Simulation summary

r2SCAN+rVV10 gives a short-circuited RuAl(110)/Hf0.5Zr0.5O2(001)/RuAl(110) capacitor with a ferroelectric Pca2_1 film (8 cation planes thick, ordered alloy, CsCl-type RuAl strained to fit the film, abrupt single-domain model, polarization counted from cubic fluorite, with 1/2 N added for each outermost cation at its top interface, polarized toward the top interface, at the interface that the polarization points away from) (remark: not checked against measurements) a Zr(film)–Al(electrode) contacts per unit interface area of 2.5 per nm², a length of the shortest contact between zirconium in the film and aluminum in the electrode of 2.96 Å, a ⟨d⟩ of Zr(film)–Al(electrode) contacts of 2.98 Å, a Hf(film)–Al(electrode) contacts per unit interface area of 5.0 per nm², a length of the shortest contact between hafnium in the film and aluminum in the electrode of 3.08 Å and a ⟨d⟩ of Hf(film)–Al(electrode) contacts of 3.24 Å.